Calculations on SnHf3O8 (Immm, no. 71) with r²SCAN yield a computed band gap of 3.4 eV.
With HSE06, we obtain for ScNi2P2 (P-3m1, no. 164) (remark: doubtful: it includes the strain energy of another functional's geometry) a formation energy of -0.9 eV/atom.
With PBEsol, we obtain for Ag2B2Se3S (P1) a bulk modulus of 25 GPa.
With r²SCAN, we obtain for Li2AlGaI8 (C2) (+0.75% uniaxial strain along [001]) a lowest optical phonon at the zone centre (negative if imaginary) of 23.57 cm⁻¹, a mean electronic relative permittivity of 3.326 and a long-wavelength refractive index (mean over directions) of 1.824.